InGaZnO₄ in a low-density amorphous state at 4.75 g/cm³, O atom (bonded to 2 In, 1 Ga and 1 Zn at 1.99 to 2.30 Å), non-defective cell, melt-quench realization 1
functional: r2SCAN meta-GGA
remark: such values missed their lab check; a learned potential made the glass
quadrupole coupling C_Q of ¹⁷O: 2.72 MHz
field-gradient asymmetry η: 0.71